We ran HSE06 + one-dimensional multiphonon theory on As_O in monoclinic hafnium oxide (on O bonded to 3 Hf at 2.08 Å on average, magnetization 0 μB per cell at charge +5 and 1 μB per cell at charge +4, not the lowest-energy form at charge +4) (remark: it has rearranged away from the named sites; one charge is never the lowest (negative U); the host also self-traps holes; the repulsion is overstated; such values missed their lab check badly, and real capture can be far faster) and found that its direct multiphonon hole capture cross-section at 300 K, charge state +4 is 8.7e-24 cm², its direct multiphonon hole capture cross-section at 450 K, charge state +4 is 2.2e-22 cm², its nonradiative hole capture coefficient at 300 K, direct multiphonon emission, for a centre initially in charge state +4 is 5.7e-17 cm³/s and its activation energy of the hole capture cross section near 300 K for charge state +4 is 0.22 eV. We ran DD-r2SCAN + one-dimensional multiphonon theory with HSE06 coupling on Mn_Si in beta-silicon nitride (space group P63/m, No. 176) (total magnetic moment 3 μB for q = 0 and 4 μB for q = -1) (remark: from an extrapolated curve; other routes probably dominate; such values missed their lab check badly, and real capture can be far faster) and found that its direct multiphonon hole capture cross-section at 300 K, charge state -1 is 1e-15 cm². When Mo_Si in 4H-silicon carbide (Si(k) site, total magnetization 2 μ_B (q = 0) and 3 μ_B (q = -1)) is calculated with DD-r2SCAN + one-dimensional multiphonon theory with HSE06 coupling (remark: the spin is unsure; depends on where the coupling is taken; such values missed their lab check badly, and real capture can be far faster), the direct multiphonon electron capture cross-section at 300 K, charge state 0 is 1e-14 cm². When Se_O in IGZO (space group P2/m, No. 10) (ordered-cation cell, O site, neighbours 2 Ga + 2 Zn, d_avg = 2.03 Å, M = 1 μB (q = +1), M = 0 μB (q = 0), metastable at q = 0) is calculated with r2SCAN + one-dimensional multiphonon theory with HSE06 coupling (remark: one charge is never the lowest (negative U); other routes probably dominate; depends on where the coupling is taken; such values missed their lab check badly, and real capture can be far faster), the direct multiphonon electron capture cross-section at 300 K, charge state +1 is 8.1e-17 cm². We ran HISS + one-dimensional multiphonon theory with HSE06 coupling on the H_i–O_i pair in diamond cubic silicon (space group Fd-3m, No. 227) (total magnetic moment 0 μB for q = +1 and 1 μB for q = 0) (remark: one charge is never the lowest (negative U); from an extrapolated curve; other routes probably dominate; near or past the s-wave limit, so it only shows fast capture; such values missed their lab check badly, and real capture can be far faster) and found that its direct multiphonon electron capture cross-section at 300 K, charge state +1 is 1.4e-13 cm². When Ge_N in wurtzite aluminum nitride (total magnetic moment 2 μB for q = +3 and 3 μB for q = +2) is calculated with r2SCAN + one-dimensional multiphonon theory with HSE06 coupling (remark: one charge is never the lowest (negative U); a lower electronic state was found; other routes probably dominate; such values missed their lab check badly, and real capture can be far faster), the direct multiphonon electron capture cross-section at 300 K, charge state +3 is 2.3e-23 cm². We ran HISS + one-dimensional multiphonon theory with HSE06 coupling on N on Ge's site next to a vacancy of Ge in diamond-cubic Ge (space group Fd-3m) (net spin 1 μB at charge -2 and 0 μB at charge -3) (remark: the carrier changes its orbital on the way; such values missed their lab check badly, and real capture can be far faster) and found that its direct multiphonon electron capture cross-section at 300 K, charge state -2 is 1.2e-16 cm². We ran HSE06 + one-dimensional multiphonon theory on Fe_Si in α-quartz silica (space group P3221, No. 154) (total magnetic moment 3 μB for q = +1 and 4 μB for q = 0) (remark: from an extrapolated curve; such values missed their lab check badly, and real capture can be far faster) and found that its direct multiphonon hole capture cross-section at 300 K, charge state 0 is 8.2e-16 cm², its direct multiphonon hole capture cross-section at 150 K, charge state 0 is 1e-15 cm², its direct multiphonon hole capture cross-section at 450 K, charge state 0 is 7.6e-16 cm², its nonradiative hole capture coefficient at 300 K, direct multiphonon emission, for a centre initially in charge state 0 is 4.7e-09 cm³/s and its activation energy of the hole capture cross section near 300 K for charge state 0 is -0.01 eV.